DFT results

Within MACE-MPA-0 (machine-learned potential), GaAl2N2As [#4] is found to have a volume of 14 Å3/atom.